DFT results

We ran HSE on Al6BAs7 in R3m and found that its calculated band gap is 1.12 eV.
We ran rVV10 on CTe2 in Cmce (at 2 GPa) and found that its volume is 28.2 Å³ per atom.
When InSe (indium selenide) in I4/mmm (-3% (110) biaxial strain) is calculated with GGA-PBEsol, the volume is 23.2 Å³ per atom.
We ran DD-r²SCANH on C28H22O2S4 in P21/c (2 GPa) and found that its calculated smallest direct gap is 2.135 eV.
When Fe6GaTl in P4/mmm is calculated with LAK, the net moment is 1.97 μB per atom.
When Fe10CoPd intermetallic in C2/m (under uniaxial strain of +2% in the [010] direction) is calculated with r²SCAN+rVV10, the net moment is 2.50 μB per atom.
We ran GGA-PBEsol on RuCo3Ni3 in R3m (+0.75% biaxial strain in the (0001) plane) and found that its net moment is 0.88 μB per atom.
We ran GGA-PBEsol on TiCo5 intermetallic in F-43m (+0.75% (001) biaxial strain) and found that its net moment is 1.06 μB per atom.
When IrRhSn4 intermetallic in P4/mmm is calculated with SCAN, the energy of formation is -0.42 eV per atom.
We ran GGA-PBEsol on MgZn3Hg2S6 (magnesium zinc mercury sulfide) in P1 (remark: doubtful) and found that its static permittivity is 11.0.
When CoRuNi2Si4 (cobalt ruthenium nickel silicide) in P4mm is calculated with r²SCAN, the calculated band gap is 0.00 eV.
We ran r²SCAN+rVV10 on C10H8BrP3O2 in P21/m and found that its hole mass (harmonic mean over directions) is 4.054 m_e.